Computed values

| compound | symmetry | case | method | remark | result | expt. |
|---|---|---|---|---|---|---|
| L10 PdPt (101) surface | - | film thickness 11.2 Å | r²SCAN+D3(BJ)-ATM | - | density of states within about 0.2 eV of the Fermi level 1.815 states/eV per atom | - |
| Zn2PCl | - | two-dimensional structure | GGA-PBEsol | doubtful | electron affinity 4.00 eV | - |
| Ge2N2O | Cmc21 | (110) surface, 9.8 Å film | GGA-PBEsol | - | mean distance to the nearest neighbour 1.792 Å; distance between the film's outermost nuclei 8.286 Å; shortest distance between two atoms 1.746 Å | - |
| SiO2 | Pna21 | (010) surface, 17.8 Å film | GGA-PBE | - | electron affinity 4.26 eV | SiO2 (phase not stated): electron affinity 0.9 eV |